We ran harmonic transition-state theory on RPBE//rev-vdW-DF2 on HCHO* → CH2* + O* on Mo(110) precovered with 8.9 Cl/nm² (supercell area of 1.12 nm²) (remark: the layer rearranges into a higher form than its reference, and a lower one may exist) and found that its log10 of the backward rate constant in s⁻¹ (300 °C, per site at unit coverages) is -3.0.
We ran harmonic transition-state theory on r²SCAN+rVV10//rev-vdW-DF2 on SiH4* → SiH3* + H* on Ru(10-15) precovered with 5.9 Si/nm² (supercell area of 1.35 nm²) (remark: the same calculation in rev-vdW-DF2 missed its lab check on clean surfaces' barriers; no saddle was found on the path) and found that its log10 of the backward rate constant in s⁻¹ (300 °C, per site at unit coverages) is 2.6 and its log10 of the reaction probability per collision from the gas (300 °C) is 0.0.